Computed values

r²SCAN+rVV10 gives hexafluoroacetylacetone (enol) adsorbed on bare rutile TiO2(110) (coverage 0.87 per nm², intact) (remark: at best metastable, as a reacted form is lower in r2SCAN+rVV10) a deformation energy of the surface of 2.50 eV, a deformation energy of the adsorbate of 3.13 eV, an interaction energy of the deformed adsorbate and surface of -7.38 eV and a nonlocal dispersion term of the adsorption energy of -0.71 eV.

r²SCAN+rVV10//rev-vdW-DF2 predicts that the decomposition of adsorbed cyclic CH(SiI2)CHCHCHCH to adsorbed cyclopentadienyl and adsorbed SiI2 on the silicon-terminated (011) surface of PtSi (axes ordered b < a < c) (remark: the same calculation in rev-vdW-DF2 missed its lab check) has an activation barrier from the adsorbed reactant of 1.28 eV.

transition-state theory with Eckart tunneling on ωB97M-V//ωB97X-D3(BJ) gives the gas-phase reaction Hf(CH3O)3Cp + SiH(NH2)3 → HfH(CH3O)3 + Si(NH2)3(cyclo[CHCHCHCHCH]) (second reactant: a molecular model of a hydride on nitride; surface modeled: silicon nitride) (remark: not checked against measurements; another of the model's groups binds in the highest saddle, which may lie too low) a log10 of the rate constant in cm³ molecule⁻¹ s⁻¹ (100 °C, high-pressure limit) of -31.0, a log10 of the rate constant in cm³ molecule⁻¹ s⁻¹ (200 °C, high-pressure limit) of -28.0, a log10 of the rate constant in cm³ molecule⁻¹ s⁻¹ (300 °C, high-pressure limit) of -26.0 and a log10 of the rate constant in cm³ molecule⁻¹ s⁻¹ (400 °C, high-pressure limit) of -24.6.

r2SCAN meta-GGA gives an O atom (bonded to 2 Ga and 1 Zn; 2.71 Å from the defect) at interstitial H (charge +1; as a hydroxyl; nearest metals Zn at 2.3 Å, Zn at 2.4 Å, Zn at 2.5 Å, Zn at 2.8 Å and Zn at 3.2 Å) in gallium zinc oxide (amorphous, 1 Ga per 1 Zn) (remark: such values missed their lab check; a learned potential made the glass) a quadrupole coupling C_Q of ¹⁷O of 5.35 MHz and a field-gradient asymmetry η of 0.38.

optB88-vdW on rev-vdW-DF2 geometries gives an ordered monolayer of the phosphonic acid C8H19O3P (R-PO(OH)2 → RPO3* + H2, R = octyl) on bare Cu(100) (4.51 molecules per nm², 2 per cell) (remark: this kind of calculation missed its lab check; such changes were mostly too negative; noisy by about 0.05 eV) a change in work function on coating of 0.03 eV.

r2SCAN meta-GGA gives the 12 O atoms (those within 4 Å of the defect) at an O vacancy holding one H (charge +1; as H on metal; the missing O was bonded to 1 Ga and 3 Zn; nearest metals Ga at 1.8 Å, Zn at 2.1 Å, Zn at 2.3 Å, Zn at 2.8 Å and Zn at 2.9 Å) in a-InGaZnO4 obtained at a quenching rate of 270 K ps⁻¹ (remark: not checked against measurements; a learned potential made the glass; without the cell's charged background, about 0.2 eV higher per unit of positive charge) a mean initial-state O 1s binding-energy shift (relative to the same atoms without the defect) of 0.16 eV.

ωB97M-V//r²SCAN+rVV10 predicts that NF3 adsorbed on the hydroxylated bixbyite Y2O3 (111) surface (3.1 bridging OH nm⁻²) (coverage 0.52 per nm², intact) (remark: not checked against measurements; at best metastable, as a reacted form is lower in r2SCAN+rVV10) has an adsorption energy (negative if bound) of -0.41 eV.

r²SCAN+rVV10 gives a Si atom (in H5NSi3; bonded to 2 H and N, and to 3 Co of the surface; one of 2 alike) of reacted trisilylamine (split into H8NSi3 (on Co) and H (on Co)) on bare Co(0001) (coverage 1.19 per nm²) (remark: other products may be lower) a shortest bond length Si-H of 1.48 Å, a longest bond length Si-H of 1.60 Å, a bond length Si-N of 1.78 Å, a shortest bond length Si-Co (to the surface) of 2.27 Å, a longest bond length Si-Co (to the surface) of 2.51 Å and a height above the adsorbate-free surface's top heavy atom of 1.9 Å.

rev-vdW-DF2 predicts that the dissociation of adsorbed CHCHCHC into adsorbed CHCHC and CH on the Al-terminated RuAl(100) surface (remark: not checked against measurements) has a reaction energy (each species adsorbed separately) of 0.57 eV.

PBE0-D3(BJ) on r²SCAN+rVV10 geometries gives one NH3 molecule in SiO2 (amorphous) (remark: not checked against measurements; a learned potential made the glass) a solution energy at the lowest site (from the free gas, negative if bound, median over 5 cells) of -0.72 eV.

HSE06 + Boltzmann transport with a constant mean free path gives ThCr2Si2-type SrCo2Si2 (I4/mmm) (r2SCAN structure) (remark: not checked against measurements) a transverse orbital magnetoresistance Δρ/ρ (averaged over three axes, with field times mean free path at 100 T nm) of 0.21 %, a transverse orbital magnetoresistance Δρ/ρ (averaged over three axes, with field times mean free path at 1000 T nm) of 9.3 %, a longitudinal orbital magnetoresistance Δρ/ρ (averaged over three axes, with field times mean free path at 100 T nm) of 0.038 % and a longitudinal orbital magnetoresistance Δρ/ρ (averaged over three axes, with field times mean free path at 1000 T nm) of 1.0 %.

PBEsol + Boltzmann transport with a constant mean free path predicts that Al1 Ca1 Pd1 (Pbcm) (r2SCAN structure, axes c < a < b) (remark: not checked against measurements) has a transverse orbital magnetoresistance Δρ/ρ (averaged over three axes, with field times mean free path at 100 T nm) of 2.1 %, a transverse orbital magnetoresistance Δρ/ρ (averaged over three axes, with field times mean free path at 1000 T nm) of 54 %, a longitudinal orbital magnetoresistance Δρ/ρ (averaged over three axes, with field times mean free path at 100 T nm) of 0.71 % and a longitudinal orbital magnetoresistance Δρ/ρ (averaged over three axes, with field times mean free path at 1000 T nm) of 14 %.

r2SCAN meta-GGA gives an unsupported nanowire of diameter 1.06 nm with its axis along [010], made of rhodium silicide (Pnma) (20 atoms per repeat, as Rh10Si10) (remark: partly reconstructed from the ideal cut) a mean change in bond length on relaxing from the ideal cut of -1.2 % and a largest distance between nuclei across the wire of 9.2 Å.

HSE06-D3(BJ)//r²SCAN+rVV10 predicts that the reaction O-H* + Ru(cymene)(chd) → O-Ru(chd)(cymene·H)* (Ru(cymene)(chd) = (1,3-cyclohexadiene)(p-cymene)ruthenium) on Cu2O(100) slab with 5.6 bridge-bonded OH per nm² (native Cu oxide model) (1.43 nm² cell) (remark: r2SCAN+rVV10 missed its lab check on barriers; a lower path may exist; crowded by its periodic images) has an activation barrier (from the adsorbed state) of 2.24 eV.

B2GP-PLYP-D3(BJ)//ωB97X-D3(BJ) predicts that the gas-phase ion-pair formation e⁻ + PO2H → P(O)H⁺ + O⁻ + e⁻ (remark: not checked against measurements) has a thermochemical threshold energy at 0 K of 14.71 eV.

PBE0-D3(BJ) gives the gas-phase reaction AsH2(OEt) → AsH + EtOH (remark: not checked against measurements) a reaction enthalpy at 298 K of 134.6 kJ/mol and a reaction entropy at 298 K and 1 bar of 153 J/(mol K).